Simulation summary

1. orthorhombic CsRbPdCl4 in Pmmm: r²SCAN+rVV10 DOS effective mass md* of the conduction band 2.5 m_e, effective conduction band density of states (300 K) 9.7e+19 cm^-3, energy offset of the second conduction band from the first 3.63 eV, effective mass of a hole (m*h) 9.7 m_e, m*_DOS,h 10 m_e, VB effective density of states at 300 K 8e+20 cm^-3
2. monoclinic Sr2AgAs2 in C2/m: r²SCAN+rVV10 CIE 1976 lightness 70, redness (a*) -2, yellowness (b*) 0.00, C* value in CIELAB color space 2